Relaxed structures from a DFT study of these cases:
- MoCl5 adsorbed on a full inhibitor layer of trimethoxy(propyl)silane (bound by Si(nPr)(OMe)3 + H* → SiC5H13O2* + CH4O; 2.0 per nm²) on amorphous WO3 with 4.1 OH per nm² (a model of tungsten's native oxide)
- the reaction MoCl5 → MoCl4* + Cl* at a full inhibitor layer of trimethoxy(propyl)silane (bound by Si(nPr)(OMe)3 + H* → SiC5H13O2* + CH4O; 2.0 per nm²) on amorphous WO3 with 4.1 OH per nm² (a model of tungsten's native oxide)
- the reaction O-H* + MoCl5 → O-MoCl4* + HCl at a full inhibitor layer of trimethoxy(propyl)silane (bound by Si(nPr)(OMe)3 + H* → SiC5H13O2* + CH4O; 2.0 per nm²) on amorphous WO3 with 4.1 OH per nm² (a model of tungsten's native oxide)
- the reaction O-[C5H13O2Si]* + MoCl5 → O-MoCl4* + [C5H13O2Si]Cl at a full inhibitor layer of trimethoxy(propyl)silane (bound by Si(nPr)(OMe)3 + H* → SiC5H13O2* + CH4O; 2.0 per nm²) on amorphous WO3 with 4.1 OH per nm² (a model of tungsten's native oxide)
- MoCl5 adsorbed on a full inhibitor layer of trimethoxy(propyl)silane (bound by Si(nPr)(OMe)3 + H* → SiC5H13O2* + CH4O; 2.0 per nm²), less one molecule per cell, on amorphous WO3 with 4.1 OH per nm² (a model of tungsten's native oxide)
- the reaction O-H* + MoCl5 → O-MoCl4* + HCl at a full inhibitor layer of trimethoxy(propyl)silane (bound by Si(nPr)(OMe)3 + H* → SiC5H13O2* + CH4O; 2.0 per nm²), less one molecule per cell, on amorphous WO3 with 4.1 OH per nm² (a model of tungsten's native oxide)
- the reaction O-[C5H13O2Si]* + MoCl5 → O-MoCl4* + [C5H13O2Si]Cl at a full inhibitor layer of trimethoxy(propyl)silane (bound by Si(nPr)(OMe)3 + H* → SiC5H13O2* + CH4O; 2.0 per nm²), less one molecule per cell, on amorphous WO3 with 4.1 OH per nm² (a model of tungsten's native oxide)
- the reaction MoCl5 → MoCl4* + Cl* at a full inhibitor layer of trimethoxy(propyl)silane (bound by Si(nPr)(OMe)3 + H* → SiC5H13O2* + CH4O; 2.0 per nm²), less one molecule per cell, on amorphous WO3 with 4.1 OH per nm² (a model of tungsten's native oxide)

They can include metastable forms and reference structures, such as a clean host or a free molecule. Learned potentials proposed many of the starting structures, and made any amorphous part.

A slab (C10Cl5H30MoO79Si2W24, net moment 1 μB), relaxed in r2SCAN+rVV10 with the first 41 atoms held:
151
Lattice="13 0 0 -6.5 11.2583 0 0 0 30" pbc="T T F"
O 9.265 6.312 6
O 4.03 7.802 6.834
O 5.083 1.396 6.901
O 6.802 7.093 6.995
W 8.525 6.497 7.505
O 9.619 2.319 7.848
W 5.19 7.299 7.954
O -4.59 11.031 8.09
O 8.461 4.839 8.161
O -3.351 7.589 8.39
W 5.209 1.922 8.495
O -0.436 8.037 8.541
O 4.078 3.421 8.591
O 6.772 2.964 8.651
O 0 2.267 8.779
O 4.562 5.848 8.786
O 1.914 5.646 9.039
W 8.707 3.062 9.056
O 5.324 8.605 9.173
O 6.236 0.538 9.312
O -2.498 9.727 9.434
O 3.776 1.086 9.534
O 7.17 6.813 9.628
W -1.751 8.041 9.59
W 3.143 4.679 9.686
W -3.952 10.958 9.659
O -5.116 9.355 10.006
O -2.032 6.262 10.066
O 8.383 1.628 10.191
O 9.856 3.882 10.182
O 2.038 3.284 10.321
W 0.402 2.379 10.408
O 1.269 0.734 10.642
W 6.707 8.163 10.662
O -0.513 4.042 10.75
W 7.045 0.512 11.014
O 11.819 1.503 11.228
O 2.555 7.682 11.188
O 1.342 10.29 11.179
O 3.686 5.254 11.291
O -0.996 8.367 11.286
O 5.674 9.828 11.311
W -1.932 4.947 11.438
O 5.258 7.302 11.636
O 5.391 0.164 11.757
O -3.485 10.369 11.772
O 9.232 5.725 11.968
O 7.735 7.879 12.192
W 5.107 11.235 12.208
O -1.002 6.099 12.432
W 3.573 7.052 12.382
O 7.282 1.662 12.527
O 3.241 1.664 12.564
O 3.447 11 12.716
O 0.59 2.661 12.786
O 10.587 3.745 12.787
W 3.88 0.137 12.933
W -0.704 8.204 13.178
W 8.787 6.789 13.334
O -2.71 7.725 13.292
O 1.015 8.816 13.303
O 2.281 6.091 13.523
O 3.591 8.484 13.553
O -1.379 9.707 13.744
O 6.092 11.228 13.659
O 4.58 5.85 14.045
O 7.224 5.917 14
O 5.301 0.978 14.191
W 6.804 1.921 14.334
O 6.133 3.527 14.269
O 2.584 3.551 14.326
W 2.383 9.821 14.4
O 7.945 0.067 14.478
W 0.748 3.149 14.459
O 9.688 5.468 14.533
O -3.729 10.933 14.506
O 8.675 2.878 14.575
O -0.747 4.193 14.639
W 10.234 3.711 14.695
H -0.699 6.23 14.748
O -0.532 7.19 14.746
O 11.031 1.874 14.785
O -4.708 8.171 14.859
W 2.988 5.276 15.081
O 3.97 10.529 15.31
W 6.03 5.54 15.366
O 0.524 1.7 15.475
W -4.633 9.788 15.597
W 11.805 0.475 15.697
O 1.853 8.999 15.814
O 1.312 4.548 15.949
O 4.395 4.649 16.087
H 2.218 7.568 16.112
O 6.715 10.404 16.075
O 2.704 6.693 16.193
O 5.989 7.029 16.178
H 4.314 0.621 16.311
O 6.868 1.835 16.258
O 10.437 3.914 16.54
H 0.598 4.983 16.492
H 4.061 2.379 16.552
H 7.121 3.615 16.605
O 7.088 4.593 16.575
H -1.045 8.8 16.825
O -0.2 10.656 16.903
C 4.048 1.397 17.022
H 9.109 6.417 16.999
O -3.723 9.642 17.024
O 11.457 0.903 17.303
H 3.07 1.19 17.446
Si 6.553 0.859 17.545
O -0.615 5.398 17.496
C -0.638 9.48 17.575
Si -2.176 4.9 17.815
C -3.337 6.331 17.941
H -2.744 7.252 18.01
O 5.028 1.382 18.113
H 0.945 6.578 18.133
H 0.208 9 18.067
H 8.783 1.425 18.161
H 7.183 7.585 18.286
H -1.418 9.706 18.309
H 2.168 10.198 18.405
C 0.057 6.11 18.556
C 7.966 0.96 18.731
H -0.378 3.041 18.899
Cl 2.751 3.586 18.95
H 8.072 5.357 19.022
H -0.593 6.882 18.974
C 8.681 6.259 19.12
O -2.184 4.072 19.199
C 7.778 7.482 19.197
H 0.359 5.419 19.344
H -4.636 8.395 19.32
C 1.936 10.851 19.254
H 10.508 0.101 19.597
H 7.76 1.636 19.564
C -1.211 3.106 19.605
H 11.315 2.13 19.673
Cl 5.921 3.73 19.668
H 1.122 10.372 19.806
Cl 2.808 0.463 19.888
H 7.087 7.406 20.039
Mo 4.269 2.216 20.09
H 9.24 6.146 20.053
C 3.157 10.966 20.154
H -0.826 3.396 20.584
H 3.444 9.993 20.557
H 9.458 0.376 20.996
Cl 5.741 0.792 21.177
Cl 3.542 3.03 22.055

A slab (C10H30O79Si2W24), relaxed in r2SCAN+rVV10 with the first 41 atoms held:
145
Lattice="13 0 0 -6.5 11.2583 0 0 0 30" pbc="T T F"
O 9.265 6.312 6
O 4.03 7.802 6.834
O 5.083 1.396 6.901
O 6.802 7.093 6.995
W 8.525 6.497 7.505
O 9.619 2.319 7.848
W 5.19 7.299 7.954
O -4.59 11.031 8.09
O 8.461 4.839 8.161
O -3.351 7.589 8.39
W 5.209 1.922 8.495
O -0.436 8.037 8.541
O 4.078 3.421 8.591
O 6.772 2.964 8.651
O 0 2.267 8.779
O 4.562 5.848 8.786
O 1.914 5.646 9.039
W 8.707 3.062 9.056
O 5.324 8.605 9.173
O 6.236 0.538 9.312
O -2.498 9.727 9.434
O 3.776 1.086 9.534
O 7.17 6.813 9.628
W -1.751 8.041 9.59
W 3.143 4.679 9.686
W -3.952 10.958 9.659
O -5.116 9.355 10.006
O -2.032 6.262 10.066
O 8.383 1.628 10.191
O 9.856 3.882 10.182
O 2.038 3.284 10.321
W 0.402 2.379 10.408
O 1.269 0.734 10.642
W 6.707 8.163 10.662
O -0.513 4.042 10.75
W 7.045 0.512 11.014
O 11.819 1.503 11.228
O 2.555 7.682 11.188
O 1.342 10.29 11.179
O 3.686 5.254 11.291
O -0.996 8.367 11.286
O 5.671 9.825 11.304
W -1.932 4.947 11.436
O 5.259 7.3 11.635
O 5.389 0.162 11.758
O -3.488 10.37 11.775
O 9.231 5.72 11.973
O 7.729 7.876 12.2
W 5.104 11.233 12.199
O -1.002 6.101 12.43
W 3.575 7.052 12.381
O 7.276 1.658 12.528
O 3.239 1.663 12.569
O 3.445 11 12.71
O 0.581 2.656 12.776
O 10.6 3.741 12.783
W 3.881 0.137 12.936
W -0.702 8.201 13.177
W 8.79 6.788 13.338
O -2.711 7.728 13.28
O 1.021 8.804 13.301
O 2.279 6.1 13.526
O 3.605 8.482 13.554
O 6.092 11.229 13.648
O -1.376 9.703 13.741
O 7.233 5.913 14.02
O 4.575 5.85 14.056
O 5.286 0.978 14.214
W 6.789 1.914 14.34
O 6.123 3.525 14.276
O 2.57 3.567 14.3
W 0.745 3.142 14.448
W 2.384 9.817 14.393
O 7.942 0.055 14.464
O 8.677 2.889 14.535
O 9.704 5.471 14.532
O -3.721 10.924 14.509
O -0.738 4.194 14.644
W 10.232 3.707 14.685
H -0.711 6.226 14.743
O -0.542 7.185 14.747
O 11.037 1.877 14.792
O -4.675 8.155 14.887
W 2.978 5.276 15.08
O 3.971 10.529 15.313
W 6.027 5.52 15.372
O 0.534 1.684 15.456
W -4.614 9.783 15.605
W 11.82 0.465 15.678
O 1.861 9.008 15.818
O 1.323 4.508 15.981
O 6.718 10.38 16.044
O 4.375 4.643 16.091
H 2.2 7.567 16.102
O 6.942 1.832 16.238
O 2.671 6.685 16.2
O 5.989 7.004 16.196
O 10.408 3.899 16.539
H 0.606 4.957 16.497
H 7.094 3.579 16.605
O 7.057 4.56 16.593
H -1.108 8.827 16.755
O -0.274 10.687 16.814
H 9.046 6.406 16.981
O -3.732 9.67 17.054
O 11.519 0.885 17.297
H 3.945 0.821 17.361
Si 6.742 0.797 17.524
H 4.165 2.582 17.54
O -0.668 5.379 17.514
C -0.663 9.5 17.489
H 9.152 0.881 17.786
Si -2.239 4.896 17.807
C -3.399 6.329 17.923
H 0.207 9.008 17.927
C 4.254 1.617 18.045
H -2.808 7.252 17.981
H 0.908 6.534 18.148
H 7.138 7.616 18.279
H -1.402 9.709 18.268
C 8.321 0.707 18.478
O 5.595 1.422 18.497
H 2.161 9.838 18.533
C -0.006 6.11 18.561
H 3.599 1.605 18.916
H -0.64 6.92 18.931
H -0.503 3.004 18.953
H 7.998 5.373 19.01
C 8.621 6.267 19.105
H 8.33 1.559 19.17
O -2.28 4.085 19.205
C 7.736 7.504 19.185
C 2.071 10.661 19.249
H -4.663 8.408 19.303
H 0.244 5.444 19.39
H 11.1 2.081 19.521
H 4.207 10.918 19.481
C -1.391 3.04 19.592
H 1.21 10.429 19.885
H 9.182 6.149 20.035
H 7.049 7.44 20.032
C 3.331 10.72 20.103
H -1.085 3.219 20.624
H 3.499 9.782 20.634
H 9.759 0.26 20.846

A slab (C10H30O79Si2W24), relaxed in r2SCAN+rVV10 with the first 41 atoms held:
145
Lattice="13 0 0 -6.5 11.2583 0 0 0 30" pbc="T T F"
O 9.265 6.312 6
O 4.03 7.802 6.834
O 5.083 1.396 6.901
O 6.802 7.093 6.995
W 8.525 6.497 7.505
O 9.619 2.319 7.848
W 5.19 7.299 7.954
O -4.59 11.031 8.09
O 8.461 4.839 8.161
O -3.351 7.589 8.39
W 5.209 1.922 8.495
O -0.436 8.037 8.541
O 4.078 3.421 8.591
O 6.772 2.964 8.651
O 0 2.267 8.779
O 4.562 5.848 8.786
O 1.914 5.646 9.039
W 8.707 3.062 9.056
O 5.324 8.605 9.173
O 6.236 0.538 9.312
O -2.498 9.727 9.434
O 3.776 1.086 9.534
O 7.17 6.813 9.628
W -1.751 8.041 9.59
W 3.143 4.679 9.686
W -3.952 10.958 9.659
O -5.116 9.355 10.006
O -2.032 6.262 10.066
O 8.383 1.628 10.191
O 9.856 3.882 10.182
O 2.038 3.284 10.321
W 0.402 2.379 10.408
O 1.269 0.734 10.642
W 6.707 8.163 10.662
O -0.513 4.042 10.75
W 7.045 0.512 11.014
O 11.819 1.503 11.228
O 2.555 7.682 11.188
O 1.342 10.29 11.179
O 3.686 5.254 11.291
O -0.996 8.367 11.286
O 5.664 9.825 11.303
W -1.929 4.949 11.437
O 5.26 7.299 11.633
O 5.382 0.178 11.756
O -3.487 10.365 11.783
O 9.243 5.727 11.965
O 7.741 7.882 12.191
W 5.093 11.232 12.196
O -0.996 6.101 12.434
W 3.576 7.047 12.378
O 7.29 1.633 12.545
O 3.226 1.645 12.606
O 3.435 10.999 12.719
O 0.59 2.651 12.765
O 10.599 3.742 12.781
W 3.886 0.122 12.95
W -0.689 8.192 13.171
W 8.797 6.791 13.331
O -2.701 7.73 13.291
O 1.035 8.789 13.295
O 2.275 6.097 13.524
O 3.611 8.479 13.551
O 6.084 11.232 13.64
O -1.345 9.71 13.719
O 4.572 5.832 14.016
O 7.226 5.903 13.964
O 5.293 0.969 14.234
O 6.13 3.521 14.256
O 2.58 3.553 14.299
W 6.795 1.913 14.357
W 0.751 3.133 14.438
W 2.392 9.804 14.397
O 7.926 0.029 14.491
O 8.687 2.882 14.539
O 9.7 5.469 14.532
O -3.679 10.872 14.547
O -0.739 4.172 14.63
W 10.238 3.708 14.686
O 11.028 1.866 14.798
H -0.763 6.275 14.834
O -0.53 7.216 14.762
O 8.307 8.124 14.875
W 2.987 5.262 15.067
W 6.029 5.537 15.325
O 3.966 10.522 15.314
O 0.539 1.675 15.444
W -4.624 9.741 15.617
W 11.822 0.46 15.676
O 1.863 8.974 15.814
O 1.317 4.517 15.958
O 6.712 10.362 16.016
O 4.397 4.64 16.065
O 5.977 7.031 16.131
H 2.221 7.541 16.116
O 6.958 1.861 16.242
O 2.703 6.666 16.2
H -1.271 10.424 16.171
H 0.59 5.007 16.425
O 10.438 3.9 16.539
H 7.15 3.645 16.593
O 7.089 4.621 16.55
H 0.16 9.843 17.045
O -3.806 9.569 17.096
O -0.725 5.624 17.24
H 8.984 6.313 17.169
C -0.843 10.258 17.162
O 11.554 0.871 17.3
H -0.055 7.568 17.413
H 2.4 11.153 17.352
H -1.469 9.549 17.7
Si 6.93 1.248 17.795
Si -2.139 4.919 17.772
O 5.679 0.219 17.902
H 9.279 1.457 18.023
C -0.122 6.671 18.026
C 8.613 0.594 18.145
C -3.471 6.147 18.106
H 0.88 6.357 18.324
H -0.353 2.778 18.381
H 5.228 3.952 18.405
H -3.021 7.116 18.355
H 6.845 6.832 18.463
O 6.643 2.491 18.794
H 4.565 2.383 18.927
H -0.707 6.885 18.924
H 1.987 9.169 18.867
H 8.13 4.744 18.985
C 5.381 3.095 19.064
O -1.829 4.07 19.115
C 8.551 5.727 19.214
C -0.653 3.284 19.301
C 7.425 6.738 19.384
C 2.352 11.204 19.514
H 7.82 7.727 19.627
H 0.578 9.947 19.601
H 0.167 3.916 19.653
C 1.665 9.85 19.66
H 3.43 11.077 19.651
H -0.87 2.527 20.052
H 5.388 3.438 20.099
H 9.1 5.612 20.152
H 6.743 6.441 20.184
H 8.516 0.621 20.307
H 1.908 9.387 20.618

A slab (C10Cl5H30MoO79Si2W24, net moment 1 μB), relaxed in r2SCAN+rVV10 with the first 41 atoms held:
151
Lattice="13 0 0 -6.5 11.2583 0 0 0 30" pbc="T T F"
O 9.265 6.312 6
O 4.03 7.802 6.834
O 5.083 1.396 6.901
O 6.802 7.093 6.995
W 8.525 6.497 7.505
O 9.619 2.319 7.848
W 5.19 7.299 7.954
O -4.59 11.031 8.09
O 8.461 4.839 8.161
O -3.351 7.589 8.39
W 5.209 1.922 8.495
O -0.436 8.037 8.541
O 4.078 3.421 8.591
O 6.772 2.964 8.651
O 0 2.267 8.779
O 4.562 5.848 8.786
O 1.914 5.646 9.039
W 8.707 3.062 9.056
O 5.324 8.605 9.173
O 6.236 0.538 9.312
O -2.498 9.727 9.434
O 3.776 1.086 9.534
O 7.17 6.813 9.628
W -1.751 8.041 9.59
W 3.143 4.679 9.686
W -3.952 10.958 9.659
O -5.116 9.355 10.006
O -2.032 6.262 10.066
O 8.383 1.628 10.191
O 9.856 3.882 10.182
O 2.038 3.284 10.321
W 0.402 2.379 10.408
O 1.269 0.734 10.642
W 6.707 8.163 10.662
O -0.513 4.042 10.75
W 7.045 0.512 11.014
O 11.819 1.503 11.228
O 2.555 7.682 11.188
O 1.342 10.29 11.179
O 3.686 5.254 11.291
O -0.996 8.367 11.286
O 5.649 9.814 11.268
W -1.925 4.946 11.44
O 5.277 7.283 11.626
O 5.372 0.215 11.759
O -3.473 10.346 11.785
O 9.243 5.751 11.997
O 7.741 7.907 12.221
W 5.083 11.22 12.163
O -0.993 6.107 12.439
W 3.582 7.042 12.371
O 7.307 1.642 12.538
O 3.17 1.576 12.719
O 0.623 2.697 12.716
O 3.43 10.986 12.695
O 10.598 3.755 12.775
W 3.891 0.064 12.99
W -0.658 8.163 13.165
W 8.799 6.827 13.343
O -2.685 7.743 13.336
O 1.063 8.736 13.288
O 2.32 6.091 13.52
O 3.647 8.478 13.531
O 6.103 11.22 13.584
O -1.293 9.711 13.657
O 4.623 5.857 14.072
O 7.279 5.947 14.064
O 5.313 0.967 14.24
W 6.814 1.914 14.35
O 6.152 3.528 14.28
O 2.624 3.56 14.309
W 0.787 3.146 14.397
W 2.42 9.792 14.377
O 7.939 0.006 14.462
O 8.698 2.912 14.537
O -0.738 4.122 14.621
O 9.745 5.492 14.569
O -3.624 10.715 14.6
O 11.007 1.836 14.697
W 10.246 3.74 14.7
O -0.509 7.256 14.801
O -4.621 8.223 14.939
H -0.962 6.436 15.047
W 3.034 5.266 15.082
O 3.992 10.498 15.279
O 0.553 1.663 15.355
W 6.063 5.525 15.409
W 11.824 0.483 15.568
H -0.544 10.226 15.739
O 1.9 8.964 15.795
W -4.574 9.75 15.832
O 1.313 4.549 15.907
O 6.75 10.297 15.867
O 4.416 4.628 16.105
H 2.259 7.55 16.123
O 7.011 1.822 16.226
O 2.732 6.668 16.206
O 6.015 6.998 16.245
H 0.583 5.044 16.355
O 10.49 3.784 16.544
H 7.161 3.588 16.626
O 7.108 4.567 16.613
H -1.769 9.557 16.84
C -0.77 10.004 16.779
O 11.596 0.902 17.193
H -0.059 9.274 17.16
O -0.777 5.581 17.255
H 2.456 11.025 17.326
Cl 2.647 0.263 17.413
O -4.313 8.857 17.486
H 0.3 7.298 17.572
O -0.76 11.172 17.569
Si 6.918 1.018 17.693
H 0.52 2.796 17.729
H 4.634 2.712 17.841
Si -1.873 4.504 17.904
H 9.263 1.338 18.011
C 8.62 0.455 18.11
H 9.105 5.834 18.207
C -0.077 6.464 18.16
H 0.761 5.939 18.625
H 8.542 3.441 18.733
O 6.412 2.116 18.77
C 5.067 2.59 18.838
C 0.166 2.843 18.761
H 2.099 9.018 18.808
O -1.114 3.459 18.864
C 9.742 5.232 18.866
H -0.748 6.849 18.928
Cl 6.323 9.991 18.96
H 0.089 1.826 19.141
Mo -4.404 9.618 19.223
H 5.08 3.559 19.337
H 4.453 1.889 19.408
H 0.887 3.401 19.363
H 0.611 9.735 19.45
C 8.92 4.103 19.515
C 2.334 11.061 19.482
H -2.871 5.912 19.634
Cl -2.158 9.133 19.575
C 1.695 9.681 19.58
H 7.072 5.212 19.727
H 3.41 10.976 19.66
H 9.577 3.494 20.141
H 8.438 0.454 20.267
C 7.743 4.6 20.336
Cl 2.252 0.154 20.604
H 1.891 9.222 20.55
H 7.173 3.758 20.73
Cl 8.085 7.978 20.675
H 8.08 5.208 21.178

A slab (C10Cl5H30MoO79Si2W24, net moment 1 μB), relaxed in r2SCAN+rVV10 with the first 41 atoms held:
151
Lattice="13 0 0 -6.5 11.2583 0 0 0 30" pbc="T T F"
O 9.265 6.312 6
O 4.03 7.802 6.834
O 5.083 1.396 6.901
O 6.802 7.093 6.995
W 8.525 6.497 7.505
O 9.619 2.319 7.848
W 5.19 7.299 7.954
O -4.59 11.031 8.09
O 8.461 4.839 8.161
O -3.351 7.589 8.39
W 5.209 1.922 8.495
O -0.436 8.037 8.541
O 4.078 3.421 8.591
O 6.772 2.964 8.651
O 0 2.267 8.779
O 4.562 5.848 8.786
O 1.914 5.646 9.039
W 8.707 3.062 9.056
O 5.324 8.605 9.173
O 6.236 0.538 9.312
O -2.498 9.727 9.434
O 3.776 1.086 9.534
O 7.17 6.813 9.628
W -1.751 8.041 9.59
W 3.143 4.679 9.686
W -3.952 10.958 9.659
O -5.116 9.355 10.006
O -2.032 6.262 10.066
O 8.383 1.628 10.191
O 9.856 3.882 10.182
O 2.038 3.284 10.321
W 0.402 2.379 10.408
O 1.269 0.734 10.642
W 6.707 8.163 10.662
O -0.513 4.042 10.75
W 7.045 0.512 11.014
O 11.819 1.503 11.228
O 2.555 7.682 11.188
O 1.342 10.29 11.179
O 3.686 5.254 11.291
O -0.996 8.367 11.286
O 5.648 9.815 11.265
W -1.926 4.945 11.437
O 5.276 7.285 11.625
O 5.375 0.198 11.764
O -3.472 10.339 11.789
O 9.24 5.744 11.991
O 7.742 7.907 12.217
W 5.084 11.221 12.162
O -0.991 6.106 12.432
W 3.581 7.045 12.374
O 7.3 1.641 12.538
O 3.168 1.566 12.721
O 0.606 2.69 12.717
O 3.429 10.992 12.693
O 10.604 3.754 12.775
W 3.893 0.057 12.992
W -0.659 8.163 13.164
W 8.801 6.823 13.337
O -2.687 7.744 13.314
O 1.065 8.755 13.279
O 2.307 6.11 13.525
O 3.652 8.487 13.527
O 6.108 11.22 13.58
O -1.293 9.697 13.695
O 7.267 5.955 14.049
O 4.609 5.859 14.061
O 5.31 0.964 14.241
O 6.149 3.529 14.271
O 2.608 3.581 14.263
W 6.807 1.916 14.353
W 0.782 3.149 14.396
W 2.414 9.797 14.364
O 7.939 0.015 14.464
O 8.701 2.907 14.541
O -0.721 4.163 14.619
O 9.733 5.488 14.561
O -3.621 10.716 14.608
O 11.03 1.852 14.692
W 10.246 3.738 14.696
O -0.506 7.21 14.77
H -0.76 6.278 14.878
O -4.612 8.22 14.934
W 3.019 5.267 15.08
O 3.993 10.514 15.27
O 0.564 1.665 15.355
W 6.052 5.539 15.392
W 11.832 0.483 15.561
O 1.907 8.972 15.789
W -4.571 9.745 15.832
H -0.483 10.232 15.798
O 1.346 4.504 15.944
O 6.753 10.29 15.859
O 4.409 4.632 16.094
H 2.249 7.563 16.106
O 6.995 1.83 16.23
O 2.708 6.671 16.199
O 6 7.013 16.226
O 10.5 3.789 16.536
H 0.629 4.967 16.458
H 7.146 3.604 16.622
O 7.097 4.582 16.591
C -0.737 10.012 16.833
H -1.75 9.596 16.868
O 11.613 0.895 17.188
H -0.053 9.258 17.224
O -0.666 5.478 17.339
H 2.527 11.122 17.309
Cl 2.632 0.243 17.437
O -4.303 8.833 17.479
O -0.712 11.177 17.629
Si 6.949 1.045 17.712
H 9.266 6.056 17.839
H 0.416 2.792 17.941
Si -1.909 4.521 17.909
H 0.895 6.686 17.939
H 9.281 1.431 18.028
H 4.697 2.904 17.985
C 8.669 0.525 18.106
C -0.114 6.44 18.268
H -0.731 7.338 18.277
C 9.722 5.485 18.658
O 6.468 2.147 18.795
H 8.423 3.739 18.77
H 2.172 9.081 18.755
C 5.125 2.605 18.946
C -0.029 2.817 18.939
O -1.316 3.435 18.94
Cl 6.278 9.897 18.928
Mo -4.445 9.565 19.22
H -0.141 1.792 19.287
H -0.066 6.025 19.278
H 4.506 1.821 19.386
C 8.655 4.626 19.365
H 7.723 5.196 19.404
H -2.873 6.228 19.354
H 0.695 9.765 19.454
C 2.403 11.112 19.466
H 0.634 3.362 19.615
H 5.145 3.472 19.607
Cl -2.193 9.161 19.633
C 1.783 9.723 19.552
H 3.482 11.038 19.633
H 8.507 0.489 20.264
H 2.012 9.246 20.507
Cl 2.133 0.093 20.62
Cl 8.053 7.866 20.615
H 9.965 3.598 20.76
C 9.055 4.2 20.77
H 8.262 3.608 21.229
H 9.235 5.073 21.403

A slab (C10H30O79Si2W24), relaxed in r2SCAN+rVV10 with the first 41 atoms held:
145
Lattice="13 0 0 -6.5 11.2583 0 0 0 30" pbc="T T F"
O 9.265 6.312 6
O 4.03 7.802 6.834
O 5.083 1.396 6.901
O 6.802 7.093 6.995
W 8.525 6.497 7.505
O 9.619 2.319 7.848
W 5.19 7.299 7.954
O -4.59 11.031 8.09
O 8.461 4.839 8.161
O -3.351 7.589 8.39
W 5.209 1.922 8.495
O -0.436 8.037 8.541
O 4.078 3.421 8.591
O 6.772 2.964 8.651
O 0 2.267 8.779
O 4.562 5.848 8.786
O 1.914 5.646 9.039
W 8.707 3.062 9.056
O 5.324 8.605 9.173
O 6.236 0.538 9.312
O -2.498 9.727 9.434
O 3.776 1.086 9.534
O 7.17 6.813 9.628
W -1.751 8.041 9.59
W 3.143 4.679 9.686
W -3.952 10.958 9.659
O -5.116 9.355 10.006
O -2.032 6.262 10.066
O 8.383 1.628 10.191
O 9.856 3.882 10.182
O 2.038 3.284 10.321
W 0.402 2.379 10.408
O 1.269 0.734 10.642
W 6.707 8.163 10.662
O -0.513 4.042 10.75
W 7.045 0.512 11.014
O 11.819 1.503 11.228
O 2.555 7.682 11.188
O 1.342 10.29 11.179
O 3.686 5.254 11.291
O -0.996 8.367 11.286
O 5.684 9.827 11.305
W -1.932 4.947 11.438
O 5.256 7.303 11.637
O 5.389 0.161 11.748
O -3.49 10.38 11.77
O 9.232 5.723 11.98
O 7.731 7.873 12.199
W 5.117 11.231 12.205
O -1.007 6.098 12.436
W 3.571 7.039 12.378
O 3.249 1.686 12.538
O 7.246 1.688 12.518
O 3.46 10.981 12.699
O 0.596 2.659 12.797
O 10.594 3.737 12.781
W 3.88 0.16 12.923
W -0.708 8.203 13.175
W 8.787 6.792 13.341
O -2.712 7.728 13.293
O 1.02 8.774 13.289
O 2.279 6.067 13.513
O 3.59 8.457 13.568
O -1.373 9.717 13.721
O 6.094 11.216 13.663
O 4.572 5.828 14.046
O 7.241 5.909 14.03
O 5.274 0.982 14.206
W 6.789 1.918 14.344
O 6.117 3.522 14.343
O 7.936 0.031 14.384
O 2.582 3.536 14.373
W 2.374 9.796 14.39
O 8.667 2.884 14.522
W 0.74 3.14 14.472
O 9.706 5.468 14.541
O -3.743 10.959 14.485
W 10.22 3.703 14.681
O -0.765 4.159 14.653
O 11.006 1.846 14.785
H -0.834 6.294 14.847
O -0.548 7.218 14.76
O -4.686 8.183 14.871
W 2.982 5.275 15.083
O 3.953 10.499 15.313
W 6.019 5.58 15.383
O 0.502 1.688 15.478
W -4.619 9.811 15.589
W 11.789 0.454 15.688
O 1.784 9.028 15.817
O 1.287 4.563 15.963
O 4.378 4.689 16.124
O 5.903 7.121 16.091
H 2.16 7.568 16.085
O 6.719 10.398 16.073
O 6.989 1.669 16.197
O 2.672 6.713 16.17
H 0.573 5.076 16.413
O 10.391 3.848 16.544
H 4.067 1.276 16.609
O 7.039 4.736 16.655
O -3.696 9.701 17.013
H 8.869 6.544 17.059
O -0.853 5.689 17.189
O 11.446 0.861 17.301
H 7.058 3.962 17.28
H -0.757 7.747 17.297
H 8.891 0 17.605
C 4.193 1.408 17.686
Si 6.866 1.303 17.775
Si -1.961 4.649 17.83
H 4.221 2.48 17.907
C -0.432 6.882 17.873
H 0.657 6.878 17.94
H 0.562 9.552 18.011
O 5.384 0.753 18.134
C 9.097 6.741 18.11
H -3.154 7.536 18.116
H 3.35 0.951 18.203
C 8.139 0.119 18.394
O 7.064 2.828 18.42
H 7.462 8.151 18.383
H 2.942 8.898 18.389
H 7.045 6.481 18.745
O -1.113 3.624 18.761
C 9.676 5.478 18.759
C 7.841 7.226 18.819
C 1.128 10 18.831
H 8.886 4.722 18.858
H -0.847 6.932 18.882
H 8.678 0.589 19.227
H 10.376 2.261 19.235
C 2.272 9.079 19.233
H 1.909 8.112 19.587
C 11.273 2.714 19.667
H 0.424 10.117 19.66
C 6.809 3.12 19.792
H -2.994 5.697 19.783
H -1.018 1.914 19.875
H 6.675 4.197 19.891
H 8.04 7.412 19.878
H 2.867 9.523 20.036
H 5.904 2.612 20.136
H 7.656 2.808 20.409
H 11.016 3.226 20.599
